DFT results

According to r2SCAN, BaCa2ZnO4 in Cmcm has an E(VB) − E(VB−1) of 0.00 eV.